DFT results

LiZn (P4/mmm), neutral vacant zinc site (Va_Zn), 32-atom host supercell; DFT (PBEsol); average outward relaxation of the first-neighbor shell around the defect: -0.132 angstrom; maximum atomic displacement in the host lattice: 0.194 angstrom
Mg2Zn3Cd3O8 (Pm); r2SCAN meta-GGA; average distance between Zn and its 4 nearest neighbours: 2.004 angstrom; average distance between Cd and its 4 nearest neighbours: 2.186 angstrom